DFT results

compound; system; method; remark; E_rel at s = 0.24 Å (reference: s = 0) [meV per 4-atom cell]; E_rel at s = 0.43 Å (reference: s = 0) [meV per 4-atom cell]; E_rel at s = 0.74 Å (reference: s = 0) [meV per 4-atom cell]; E_rel at s = 1.26 Å (reference: s = 0) [meV per 4-atom cell]; E_rel at s = 1.58 Å (reference: s = 0) [meV per 4-atom cell]
2D GeS (monolayer, SnS prototype); at +2% strain along the armchair axis with the other axis held, uniform polarization reversal at fixed lattice, s is the path length over all atoms; r²SCAN+rVV10; not checked against measurements; 127.7; 394.4; 669.8; 283.6; 255.3